An O atom (neighbours Zn at 1.93 Å (which has 3 O), Zn at 1.93 Å (4 O), Zn at 1.99 Å (4 O), Zn at 2.17 Å (4 O); 3.57 Å from the defect) at an O vacancy holding one H (charge 0; as H on metal; the missing O was bonded to 1 In and 2 Zn; nearest metals Zn at 1.6 Å, In at 2.1 Å, Zn at 2.3 Å, In at 2.9 Å and Zn at 3.4 Å) in a-In-Zn-O (cation ratio In:Zn = 1:1) was studied in LAK on r²SCAN geometries (remark: not checked against measurements; a learned potential made the glass; this form is never the stable one in HSE06), where its A<sub>iso</sub>(¹⁷O) equals -41.8 MHz, its smallest-magnitude principal value of the ¹⁷O hyperfine tensor equals -28.1 MHz, its intermediate-magnitude principal value of the ¹⁷O hyperfine tensor equals -28.5 MHz and its principal ¹⁷O HFCC (largest in magnitude) equals -68.8 MHz.
Within HSE06 on r²SCAN geometries, an O atom (neighbours Ga at 1.91 Å (which has 4 O), Ga at 1.94 Å (4 O), Zn at 2.03 Å (4 O), Zn at 2.19 Å (3 O); 3.31 Å from the defect) at an O vacancy holding one H (charge 0; as H on metal; the missing O was bonded to 1 Ga and 3 Zn; nearest metals Zn at 1.7 Å, Zn at 2.0 Å, Ga at 2.2 Å, Zn at 2.7 Å and Zn at 3.0 Å) in a-Ga-Zn-O (cation ratio Ga:Zn = 1:1) (remark: not checked against measurements; a learned potential made the glass; it may ionize in a larger cell; this form is never the stable one in HSE06) is found to have an A<sub>iso</sub>(¹⁷O) of -62.0 MHz, a smallest-magnitude principal value of the ¹⁷O hyperfine tensor of -54.7 MHz, an intermediate-magnitude principal value of the ¹⁷O hyperfine tensor of -54.7 MHz and a principal ¹⁷O HFCC (largest in magnitude) of -76.6 MHz.
Within LAK on r²SCAN geometries, an O atom (neighbours Zn at 1.86 Å (which has 4 O), Ga at 1.86 Å (5 O), Ga at 1.88 Å (3 O); 3.26 Å from the defect) at an O vacancy holding one H (charge 0; as H on metal; the missing O was bonded to 2 Ga and 1 Zn; nearest metals Ga at 1.8 Å, Ga at 1.9 Å, Zn at 2.1 Å, Zn at 3.5 Å and In at 3.7 Å) in amorphous 1:4:1 indium-gallium-zinc oxide (remark: not checked against measurements; a learned potential made the glass; it may ionize in a larger cell; this form is never the stable one in HSE06) is found to have an A<sub>iso</sub>(¹⁷O) of -76.1 MHz, a smallest-magnitude principal value of the ¹⁷O hyperfine tensor of -65.6 MHz, an intermediate-magnitude principal value of the ¹⁷O hyperfine tensor of -66.0 MHz and a principal ¹⁷O HFCC (largest in magnitude) of -96.7 MHz.
Within r2SCAN, an O atom (neighbours In at 2.03 Å (which has 5 O), In at 2.08 Å (4 O), In at 2.16 Å (6 O); 3.38 Å from the defect) at an O vacancy holding one H (charge 0; as H on metal; the missing O was bonded to 3 In; nearest metals In at 2.1 Å, In at 2.1 Å, In at 2.2 Å, In at 3.1 Å and Zn at 3.5 Å) in amorphous In-Zn oxide (In:Zn = 5:1) (remark: not checked against measurements; a learned potential made the glass; the structure isn't a minimum in HSE06; it may ionize in a larger cell; this form is never the stable one in HSE06) is found to have an A<sub>iso</sub>(¹⁷O) of -56.7 MHz, a smallest-magnitude principal value of the ¹⁷O hyperfine tensor of -36.5 MHz, an intermediate-magnitude principal value of the ¹⁷O hyperfine tensor of -37.2 MHz and a principal ¹⁷O HFCC (largest in magnitude) of -96.5 MHz.